DFT results

Calculations on the sodium lithium calcium chloride NaLiCaCl$_{4}$ (space group Imma) with r2SCAN+rVV10 yield a volume per atom of 23.9 Å³/atom.
With r2SCAN meta-GGA, we obtain for WNi$_{6}$Ir intermetallic (space group Fmmm) a nearest-neighbour spacing d(Ni–Ni) of 2.46 angstrom, a distance between the nearest tungsten and nickel atoms of 2.50 angstrom and a distance between the nearest nickel and iridium atoms of 2.53 angstrom.
Calculations on Ba2CaPd3Sb4 (space group P-4m2) with r2SCAN+rVV10 (remark: metallic, and in good metals electrons carry most of the heat) yield a B/G of 2.86, a speed of longitudinal sound waves of 3.72 km s⁻¹, a shear wave velocity of 1.81 km s⁻¹, an average sound speed v$_{avg}$ of 2.04 km s⁻¹, a Debye temperature (Θ$_{D}$) of 204 K and a minimum lattice thermal conductivity κ$_{min}$ of 0.46 W/m·K.
With r2SCAN meta-GGA, we obtain for TiPd$_{3}$In$_{2}$ intermetallic (space group Cmmm) a Ti 3d contribution to N(E$_{F}$) in states per eV per Ti atom of 0.96, a Pd 4d contribution to N(E$_{F}$) in states per eV per Pd atom of 0.16, an In 5s contribution to N(E$_{F}$) in states per eV per In atom of 0.049 and an In 5p contribution to N(E$_{F}$) in states per eV per In atom of 0.22.
With r2SCAN meta-GGA, we obtain for Ca3MgSi2O8 (space group P21/c) a linear pressure coefficient of E$_{g}$ of 71.5 meV/GPa, a calculated band gap volume deformation potential of -7.69 eV, a calculated dE_g^dir/d ln V of -7.65 eV and a modulus of hydrostatic compression of 108 GPa.
Calculations on Sc$_{3}$Au$_{2}$Al$_{7}$ intermetallic (space group R$\bar{3}$m) with r2SCAN meta-GGA yield an elastic constant C$_{11}$ of 188 GPa, an elastic constant C$_{12}$ of 49.5 GPa, an elastic constant C$_{13}$ of 65.9 GPa, an elastic constant C$_{33}$ of 214 GPa, an elastic constant C$_{44}$ of 60.6 GPa and an elastic constant C$_{14}$ of -3.2 GPa.
Calculations on the lithium gallium aluminum telluride Li$_{2}$GaAlTe$_{4}$ (space group I$\bar{4}$) with r2SCAN+rVV10 yield an in-plane electron effective mass m*$_{ab}$ of 0.61 m_0 and a m$_{e}$*[001] of 0.46 m_0.
Calculations on MnScCr2Se6 (space group R3) with r2SCAN meta-GGA yield a rigidity modulus of 29.6 GPa, a Young's modulus E of 78.4 GPa, a Poisson's ratio of 0.32, a calculated density of 5.27 g cm⁻³, a modulus of hydrostatic compression of 73.5 GPa and a universal anisotropy index (5G_V/G$_{R}$ + K$_{V}$/K$_{R}$ − 6) of 0.42.
Calculations on Mg$_{8}$NiGa$_{2}$ intermetallic (space group C2/m) with r2SCAN meta-GGA yield an average Mg Bader charge of 1.40 e, an average Ni Bader charge of -4.57 e and an average Ga Bader charge of -3.30 e.
With r2SCAN meta-GGA, we obtain for TiWFe4 (space group F-43m) a CIE 1976 lightness of 82, a redness (a*) of -1, a CIELAB b* (+ yellow, − blue) of 3 and a metric chroma C*$_{ab}$ of 3.
With r2SCAN meta-GGA, we obtain for LaCu$_{5}$Al$_{7}$ intermetallic (space group Imm2) a zz component of the La electric-field-gradient tensor in its principal axis system of 1.59 ×10²¹ V/m², a La-site field-gradient asymmetry parameter of 0.76, a La NQCC (absolute value) of 7.92 MHz and a La NQR frequency ν$_{NQR}$ (highest line) of 1.59 MHz.
With r2SCAN meta-GGA, we obtain for Ir$_{5}$Sn$_{7}$ intermetallic (space group I4mm) a plasma energy ħω_p of 2.68 eV, a Fermi velocity v$_{F}$ (rms) of 3.94 ×10⁵ m/s, a ρλ of 29.2 ×10⁻¹⁶ Ω m², a minimum plasma frequency of 2.21 eV, a Drude plasma energy (maximum over directions) of 2.88 eV and a ρ$_{0λ}$ along the best axis of 25.9 ×10⁻¹⁶ Ω m².
With r2SCAN meta-GGA, we obtain for Ba$_{2}$B$_{2}$O$_{5}$ (space group P$\bar{1}$) an elastic constant C$_{44}$ of 25.4 GPa, an elastic constant C$_{55}$ of 31.0 GPa, an elastic constant C$_{66}$ of 28.0 GPa, an elastic constant C$_{14}$ of 1.5 GPa, an elastic constant C$_{15}$ of 2.2 GPa and an elastic constant C$_{16}$ of 10.3 GPa.
With r2SCAN meta-GGA, we obtain for ErNiGa4 (space group Cmcm) an average Bader volume of Er of 15.9 Å^3, an average Bader volume of Ni of 14.4 Å^3 and an average Bader volume of Ga of 17.2 Å^3.
With HSE06 hybrid DFT, we obtain for the lithium copper tungsten oxide Li$_{4}$CuWO$_{6}$ (space group C2) a calculated E$_{gap}$ of 3.41 eV.
With r2SCAN meta-GGA, we obtain for Rh$_{2}$NiGa intermetallic (space group P4/mmm) a zz component of the Rh electric-field-gradient tensor in its principal axis system of 1.54 ×10²¹ V/m², a Rh-site field-gradient asymmetry parameter of 0.34, a zz component of the Ni electric-field-gradient tensor in its principal axis system of 2.83 ×10²¹ V/m², a Ni-site field-gradient asymmetry parameter of 0.00, a Ni NQCC (absolute value) of 11.1 MHz and a Ni NQR frequency ν$_{NQR}$ (highest line) of 5.55 MHz.
Calculations on AmBrCl (space group Pnma) with r2SCAN+rVV10 yield an effective mass of electrons of 0.60 m_0.
With r2SCAN meta-GGA, we obtain for the strontium silver beryllium fluoride SrAgBeF$_{5}$ (space group Cmcm) a zz component of the Ag electric-field-gradient tensor in its principal axis system of -13.6 ×10²¹ V/m², an Ag-site field-gradient asymmetry parameter of 0.65, a zz component of the Sr electric-field-gradient tensor in its principal axis system of 1.13 ×10²¹ V/m², a Sr-site field-gradient asymmetry parameter of 0.66, a Sr NQCC (absolute value) of 8.35 MHz and a Sr NQR frequency ν$_{NQR}$ (highest line) of 1.34 MHz.
With r2SCAN meta-GGA, we obtain for LaRhGe (space group P21/c) a zz component of the Ge electric-field-gradient tensor in its principal axis system of -10.7 ×10²¹ V/m², a Ge-site field-gradient asymmetry parameter of 0.95, a Ge NQCC (absolute value) of 50.6 MHz and a Ge NQR frequency ν$_{NQR}$ (highest line) of 7.78 MHz.
Calculations on ZnIn$_{2}$ intermetallic (space group Fm$\bar{3}$m) with r2SCAN meta-GGA yield a Zn 3d orbital occupancy per atom of 9.9, an occupied Zn 3d band center relative to the Fermi level of -7.87 eV, an In 5s orbital occupancy per atom of 1.3, an occupied In 5s band center relative to the Fermi level of -5.29 eV, an In 5p orbital occupancy per atom of 2.2 and an occupied In 5p band center relative to the Fermi level of -3.40 eV.
With r2SCAN meta-GGA, we obtain for the palladium tin telluride Pd$_{8}$Sn$_{2}$Te (space group I4/mmm) an average Pd Bader charge of -0.24 e, an average Sn Bader charge of 0.83 e and an average Te Bader charge of 0.27 e.
With r2SCAN meta-GGA, we obtain for EuAg$_{2}$Al$_{3}$ intermetallic (space group P6/mmm) a N(E$_{F}$) of 0.39 per eV per atom.
Calculations on the potassium neptunium oxide KNp$_{3}$O$_{9}$ (space group P1) with r2SCAN+U yield a volume per atom of 17.9 Å³/atom.
Calculations on Ag8Si (space group I4/mmm) with r2SCAN meta-GGA yield an Ag 4d orbital occupancy per atom of 9.9, an occupied Ag 4d band center relative to the Fermi level of -4.88 eV, a Si 3p orbital occupancy per atom of 3.2 and an occupied Si 3p band center relative to the Fermi level of -3.41 eV.